Relaxed structures from a DFT study of In on Hf's site near the interface of amorphous HfO2 on amorphous InGaZnO4

They can include metastable forms and reference structures, such as a clean host or a free molecule. Learned potentials proposed many of the starting structures, and made any amorphous part.

A periodic cell (Ga40Hf79In41O320Zn40, charge -1), relaxed in HSE06:
520
Lattice="11 11 0 -11 11 0 0 0 26.3517" pbc="T T T"
O -4.936 8.411 0.106
O 6.049 8.417 0.116
O -3.076 12.072 0.064
O 7.905 12.08 0.064
In -9.269 9.312 0.234
In 1.718 9.323 0.241
O 4.346 5.738 0.435
O 4.364 16.726 0.435
O -5.798 11.092 0.481
O 5.194 11.096 0.484
Ga 0.859 4.324 0.703
O -7.558 8.276 0.664
O 3.429 8.29 0.671
Ga 0.857 15.321 0.718
In -1.411 2.111 0.909
O -0.613 5.597 0.867
In -1.393 13.091 0.929
O -0.615 16.589 0.859
Zn -5.771 13.03 1.012
Zn 5.24 13.029 1.025
O 0.189 7.966 1.123
O 0.206 18.957 1.123
O -3.323 9.784 1.508
O 7.657 9.789 1.52
Zn -4.027 7.467 1.577
Zn 6.965 7.466 1.578
O -3.813 5.402 1.681
O -3.819 16.399 1.682
In -6.147 9.556 1.804
In 4.851 9.569 1.816
O -10.246 10.279 1.846
In -1.293 9.517 1.871
O 0.747 10.287 1.862
In -9.112 12.029 1.892
In 1.898 12.025 1.922
In -1.298 20.532 1.855
O 0.745 2.823 1.966
O 1.835 5.356 1.97
Zn -3.726 11.596 2.048
O 0.749 13.817 1.985
O 1.838 16.352 1.982
Zn 7.287 11.602 2.071
Ga -1.997 5.494 2.206
In 3.625 6.611 2.197
O -7.364 13.15 2.194
O 3.648 13.144 2.218
Ga -1.999 16.498 2.2
In 3.638 17.599 2.201
O -2.228 7.43 2.316
O -2.226 18.433 2.291
O -4.404 13.403 2.402
O 6.61 13.409 2.415
Ga 0.645 6.755 2.455
Ga 0.654 17.759 2.464
O -1.77 3.651 2.624
O 9.278 11.843 2.643
O -1.761 14.658 2.628
O -1.742 11.863 2.676
O -5.638 7.739 2.771
O 5.348 7.744 2.773
O -7.784 10.44 2.804
O 3.211 10.434 2.834
Zn 2.952 3.779 2.889
Zn 2.955 14.776 2.904
Zn -4.799 15.212 2.937
Zn 6.204 15.212 2.932
O 1.976 7.814 3.109
O 1.992 18.815 3.107
O -5.136 10.826 3.382
O 5.854 10.839 3.395
O 4.496 4.895 3.464
Ga -9.352 9.611 3.546
O 4.505 15.884 3.466
O -0.541 5.913 3.619
Ga 1.635 9.606 3.57
O -0.542 16.92 3.617
Zn -6.744 11.927 3.685
Zn 4.247 11.927 3.727
In 0.101 3.836 3.77
Zn -2.842 13.448 3.848
In 0.102 14.846 3.787
O -0.706 9.279 3.926
Zn 8.154 13.464 3.886
O -0.71 20.275 3.907
O -9.782 11.614 4.069
O 1.22 11.603 4.098
In -1.891 7.581 4.515
O -3.357 16.996 4.528
In -1.901 18.593 4.503
O 1.983 4.014 4.568
O -3.343 5.973 4.564
In -0.808 11.359 4.594
In 10.19 11.353 4.566
O 1.988 15.02 4.582
In -5.2 7.18 4.738
In 5.779 7.2 4.741
Ga -4.153 10.374 4.837
Ga 6.839 10.385 4.85
O 3.67 6.854 4.949
O 3.694 17.839 4.92
O -3.713 8.643 4.975
O 7.278 8.653 4.97
O -4.22 14.291 5.028
O 6.767 14.277 5.078
O -0.824 2.65 5.168
O -2.825 11.668 5.236
O 8.173 11.681 5.217
O -0.798 13.641 5.185
O -8.925 9.436 5.391
O 2.041 9.424 5.425
O -7.246 12.707 5.366
O 3.737 12.702 5.41
In 3.622 4.854 5.524
In 3.628 15.848 5.544
Ga -3.757 4.815 5.94
Ga -3.752 15.832 5.895
In -8.973 11.627 6.044
Zn -5.56 13.164 6.045
Ga -7.993 8.026 6.091
Ga 3 8.034 6.14
In 2.012 11.612 6.087
Zn 5.416 13.165 6.114
O -5.377 5.631 6.315
O 5.627 5.633 6.304
O -5.027 11.094 6.304
O 5.965 11.107 6.317
O -1.089 18.48 6.441
O -0.022 21.712 6.439
O -1.089 7.487 6.455
O -0.052 10.744 6.49
O -6.254 8.49 6.694
O 4.752 8.503 6.694
Zn 0.389 19.755 6.741
Zn 0.368 8.791 6.76
Ga -0.383 3.053 6.917
Ga -0.378 14.049 6.935
Ga -3.277 11.975 7.086
Ga 7.724 11.979 7.083
O 1.824 18.392 7.319
O 0.042 4.764 7.434
O 1.813 7.435 7.389
Ga -6.141 10.162 7.444
O 0.054 15.759 7.423
O -2.688 15.901 7.397
O 1.007 1.936 7.509
O 3.265 4.497 7.528
O -2.701 4.895 7.453
Ga 4.874 10.163 7.475
Ga -1.269 6.094 7.598
O 0.988 12.921 7.589
O 3.292 15.488 7.555
Ga -1.254 17.091 7.588
O -1.816 2.169 7.744
Zn -5.471 6.991 7.723
Zn 5.582 7.014 7.707
O -7.884 10.715 7.658
O 3.118 10.693 7.688
O -4.542 13.25 7.698
O 6.477 13.24 7.75
O -1.823 13.174 7.757
O 8.434 10.536 7.971
Zn 1.725 5.608 8.064
O -2.563 10.603 8.081
Zn 1.738 16.592 8.069
In 10.372 11.328 8.33
In -0.622 11.393 8.426
O -3.864 7.331 8.709
O 7.181 7.335 8.702
O 0.559 9.548 8.821
O 0.59 20.474 8.785
In -3.22 14.466 8.925
In -3.165 3.431 8.998
O -5.28 10.45 9.005
O 5.756 10.416 9.03
Zn 1.988 2.308 9.092
Zn 2.054 13.276 9.125
Ga 4.212 4.574 9.184
O 4.471 6.469 9.184
Ga -8.66 10.02 9.216
O 4.474 17.444 9.239
O -0.843 6.703 9.329
In -3.501 9.238 9.289
In 7.56 9.249 9.313
Ga 2.346 10.001 9.253
Ga 4.202 15.537 9.256
O -0.797 17.664 9.329
Zn -5.53 12.409 9.445
Zn 5.576 12.38 9.501
O 3.952 13.689 9.542
O -7.09 13.747 9.559
O -4.923 15.513 9.942
Ga -0.164 8.349 10.049
O -7.412 8.932 9.994
O 3.621 8.925 9.999
O 6.09 15.497 10.03
O 2.391 5.402 10.091
O 2.373 16.39 10.075
Ga -0.13 19.328 10.06
O -8.881 11.52 10.192
O 2.142 11.497 10.236
O 10.122 11.774 10.245
O -3.861 12.974 10.298
O -0.929 11.957 10.379
O 7.247 12.946 10.361
In 6.293 6.622 10.526
Ga 3.124 7.152 10.482
Ga 3.109 18.148 10.507
In -4.74 6.639 10.55
O -1.768 9.082 10.612
O -2.034 14.973 10.607
O -1.746 19.987 10.63
O -2.005 3.992 10.715
Ga -1.468 5.739 10.81
Ga -1.438 16.705 10.791
O 1.312 2.828 10.856
O 1.353 13.766 10.92
O 1.367 7.95 11.003
O 1.361 18.861 11.036
O -4.597 8.831 11.092
O 6.445 8.763 11.096
Ga 4.894 9.834 11.127
Ga -6.177 9.872 11.135
O -6.049 11.7 11.27
O 5.001 11.655 11.282
In -2.675 11.696 11.362
Zn 0.632 0.663 11.513
Zn 0.645 11.721 11.512
In 8.556 11.815 11.538
In -7.702 12.892 11.497
In 3.384 12.862 11.538
Ga 1.54 4.483 11.565
O -2.91 6.524 11.618
Ga 1.675 15.429 11.607
O -2.89 17.429 11.63
Zn -4.229 14.356 11.703
Zn 6.722 14.384 11.735
O 4.479 6.692 11.784
O -6.524 6.774 11.841
O -0.013 5.49 11.871
O -0.039 16.214 11.886
O 3.459 14.94 12.132
O 3.193 3.904 12.453
O 0.384 10.051 12.512
In -1.129 14.266 12.48
O 0.354 20.951 12.521
In -2.488 8.522 12.555
In -2.453 19.492 12.575
In -1.23 3.339 12.716
O -0.678 1.409 12.837
O 4.206 9.391 12.802
O -6.884 9.49 12.812
Ga 4.36 5.241 12.852
Ga 1.064 8.4 12.883
O -2.998 13.201 12.877
Ga 4.376 16.285 12.881
Ga 1.05 19.322 12.928
O 7.963 10.545 13.049
O -3.014 10.556 13.002
O 7.783 13.287 13.002
O -4.956 15.48 13.097
O -8.529 12.087 13.206
O -0.125 12.638 13.217
O 6.086 15.595 13.184
O 2.757 12.071 13.344
O -0.635 18.517 13.339
O 1.952 6.783 13.411
O -0.656 7.686 13.367
O 1.977 17.721 13.432
O 0.73 3.97 13.547
Zn 5.55 8.343 13.556
Zn -5.552 8.426 13.555
O 1.178 14.98 13.577
Zn -3.457 5.908 13.704
Zn -3.387 16.765 13.672
O 7.215 7.635 13.855
O -3.861 7.756 13.857
O -1.791 4.872 13.975
Zn -0.506 10.763 13.996
Zn 10.45 10.769 13.982
O -1.655 15.655 13.957
Hf 0.12 5.908 14.092
Zn -7.936 10.446 14.139
Hf 0.176 16.766 14.113
Zn 3.295 10.363 14.175
In 2.031 2.644 14.393
Hf 1.559 13.218 14.444
Hf -3.453 11.982 14.617
O 4.231 5.645 14.661
O 1.841 8.92 14.738
Hf 7.516 12.006 14.651
O 4.156 16.562 14.702
O 1.84 19.847 14.777
O -5.119 13.259 15.082
Hf 2.959 7.221 15.229
O 5.794 13.313 15.178
O -1.882 10.933 15.349
Hf 2.943 18.181 15.283
O -6.316 8.244 15.384
O 4.697 8.28 15.359
O 9.031 10.996 15.432
Hf 5.506 15.263 15.444
O -10.399 11.032 15.522
O 0.778 11.322 15.518
Hf -5.582 15.19 15.451
O -2.197 2.51 15.608
O -3.811 16.138 15.601
O 1.589 5.74 15.72
O -2.372 13.392 15.683
O -3.849 5.299 15.751
O -4.764 10.835 15.77
O 6.151 10.868 15.752
O 3.06 13.742 15.822
O -7.484 14.061 15.844
O 1.585 16.701 15.794
O -0.866 6.129 15.914
O -0.867 17.033 15.897
O -7.569 10.936 15.976
O 0.368 13.744 15.997
O 0.82 2.469 16.054
O 3.424 10.768 16.085
Hf -1.999 15.371 16.146
Hf -1.986 4.463 16.169
Hf -0.774 1.223 16.535
Hf -6.278 12.27 16.527
Hf -0.871 12.217 16.579
Hf 4.594 12.287 16.552
Hf 1.317 9.734 16.733
Hf -5.137 9.051 16.79
Hf 5.824 9.098 16.802
Hf 1.224 20.652 16.779
O -3.475 8.046 16.947
O 7.479 8.069 16.96
O 2.396 7.856 17.126
O -0.172 8.267 17.163
O 2.374 18.823 17.178
O -0.255 19.221 17.181
Hf 0.591 6.386 17.394
O -5.568 15.349 17.423
O 5.304 15.299 17.389
Hf 0.538 17.358 17.425
Hf 1.902 3.321 17.531
O -0.162 4.256 17.456
Hf 1.796 14.343 17.48
O -0.162 15.319 17.608
O -0.497 10.617 17.818
O -5.909 7.439 17.946
O 5.059 7.447 17.941
O 10.501 10.62 17.864
O -2.746 4.631 17.982
O -2.751 15.673 17.957
Hf -1.945 8.743 18.147
O -5.024 12.502 18.107
O 5.887 12.491 18.087
Hf -4.302 6.118 18.166
O -7.462 13.189 18.225
Hf -4.331 17.132 18.19
Hf -1.999 19.755 18.172
O -1.593 1.969 18.269
O -8.713 10.276 18.336
O -1.661 12.979 18.29
O 3.48 13.248 18.266
O 2.27 10.256 18.366
O 2.067 5.164 18.506
O -5.881 9.959 18.513
O 2.064 16.146 18.536
O 5.102 9.951 18.557
O -3.016 10.384 18.588
O 7.949 10.407 18.613
O 1.045 12.979 18.67
O 1.112 2.106 18.842
Hf -7.471 8.521 19.026
Hf 3.536 8.52 19.032
Hf -1.112 3.778 19.24
O -2.886 7.175 19.201
Hf -5.729 14.219 19.204
Hf 5.211 14.213 19.189
O -2.913 18.201 19.224
O -0.41 6.059 19.259
Hf -1.185 14.792 19.277
O -0.422 17.114 19.319
Hf -1.324 11.439 19.625
Hf 9.656 11.446 19.625
O -5.183 5.296 19.726
O 1.668 7.774 19.697
Hf -8.392 11.835 19.688
Hf 2.558 11.842 19.694
O 1.665 18.792 19.728
Hf -4.659 11.238 19.765
Hf 6.318 11.266 19.79
O -5.195 16.335 19.761
O -1.012 8.887 19.979
O -1.038 19.879 20.006
O 6.836 13.515 20.207
O -4.124 13.58 20.24
Hf 1.379 5.777 20.359
O -6.394 12.29 20.388
O 4.556 12.287 20.397
Hf 1.368 16.776 20.368
O -2.331 4.751 20.5
O -2.371 15.799 20.512
O -7.971 9.937 20.621
O 2.989 9.934 20.636
O -10.501 11.157 20.612
O 0.509 11.158 20.606
O -1.285 2.222 20.725
O 0.439 4.05 20.73
O -6.741 7.604 20.67
O 4.252 7.617 20.685
O -1.284 13.21 20.732
O 0.414 15.04 20.718
O -6.851 14.826 20.791
O 4.139 14.831 20.803
Hf -1.744 6.661 20.879
O -2.871 11.167 20.933
Hf -1.749 17.703 20.894
Hf 0.786 9.122 21.041
O 8.116 11.184 20.957
Hf 0.765 20.127 21.06
O -4.988 9.899 21.447
O -8.691 12.951 21.424
O 2.266 12.988 21.402
O 5.994 9.921 21.468
Hf 4.661 5.728 21.605
Hf 4.667 16.721 21.595
Hf -3.428 3.567 21.742
O 0.158 6.992 21.721
Hf 0.406 2.231 21.834
Hf -3.416 14.616 21.799
O 0.151 18.003 21.76
O -3.058 7.801 21.873
Hf 0.375 13.254 21.873
O -3.075 18.816 21.903
O 2.542 5.92 21.974
O 2.542 16.926 21.979
O -4.493 5.208 22.28
Hf -6.804 9.218 22.254
Hf 4.18 9.227 22.265
Hf -6.847 13.334 22.333
Hf 4.13 13.336 22.331
O -4.513 16.23 22.313
Hf -3.079 9.754 22.385
Hf 7.904 9.774 22.405
O 2.07 8.673 22.603
O -0.906 9.534 22.572
O 2.08 19.685 22.601
O -0.92 20.538 22.586
O -2.071 5.574 22.837
O -6.918 11.223 22.85
O 4.043 11.232 22.857
O 6.174 13.446 22.897
O -4.8 13.461 22.92
O -2.096 16.55 22.853
O -5.908 7.381 23.093
O 5.08 7.396 23.108
O -2.252 2.849 23.231
O 4.144 4.281 23.217
O -2.206 13.838 23.24
O 4.147 15.285 23.22
O 0.599 0.81 23.443
Hf 1.533 6.944 23.433
Hf 1.538 17.955 23.437
O 0.418 3.375 23.506
O 0.6 11.818 23.453
O 0.435 14.398 23.533
Hf -3.753 6.711 23.558
Hf -3.761 17.725 23.583
O -2.473 11.095 24.013
O 8.518 11.107 24.026
O -3.747 8.763 24.104
O 7.246 8.774 24.128
Hf -1.303 4.396 24.316
O -7.732 13.101 24.303
O 3.261 13.115 24.312
Hf -1.297 15.408 24.342
Hf -0.584 10.402 24.369
Hf 10.408 10.413 24.377
O -7.024 9.265 24.504
O 3.957 9.276 24.512
O 0.091 6.012 24.571
O -4.858 11.319 24.594
O 6.127 11.319 24.59
Hf -3.626 12.969 24.554
Hf 7.341 12.984 24.554
O 0.093 17.022 24.579
O 2.948 6.346 24.692
O 2.955 17.343 24.697
O -5.11 5.849 24.895
O 0.626 8.623 24.894
Hf -6.857 11.236 24.874
Hf 4.133 11.244 24.881
O -5.12 16.86 24.91
O 0.623 19.631 24.894
Hf 1.206 2.056 24.977
Hf 1.205 13.053 24.998
Hf 3.984 4.364 25.18
O -2.499 6.378 25.231
Hf 3.982 15.356 25.181
O -2.498 17.389 25.241
Hf -6.418 7.42 25.316
Hf 4.569 7.432 25.324
O -2.797 3.635 25.527
O -2.807 14.641 25.518
Hf -0.837 7.266 25.844
Hf -3.705 10.016 25.779
Hf 7.282 10.03 25.794
O -5.473 14.107 25.783
O 5.536 14.094 25.777
O -0.177 0.791 25.921
O -0.28 3.32 25.916
O -1.686 9.236 25.88
O -0.178 11.771 25.925
O -0.284 14.304 25.936
Hf -0.835 18.275 25.854
O -1.685 20.252 25.902
O 2.237 3.693 25.987
O 2.236 14.692 26.003
O -8.607 11.362 26.115
O 2.39 11.376 26.131
Zn -4.19 4.783 26.244
Zn -4.202 15.774 26.249
